First-principles data

compound  space group  theory  bulk modulus B [GPa]
TiPdZnAl  F-43m  DFT (PBEsol)  146
Sr2LaTaO6  C2/m  SevenNet-0 (machine-learned potential)  120
Zr2MoIn  P4/mmm  HSE06 hybrid DFT  125
Y2SiS  R-3m  PET-OMAD-S (machine-learned potential)  73